Simulation summary

[r2SCAN with the gap of HSE06, with independent particles] tetragonal calcium titanate: k_film(532 nm) = 0.00, real part of the film's complex refractive index at 532 nm = 2.34
[r2SCAN with the gap of HSE06, with independent particles] beta-calcium nitride: k_film(532 nm) = 0.21, real part of the film's complex refractive index at 532 nm = 2.73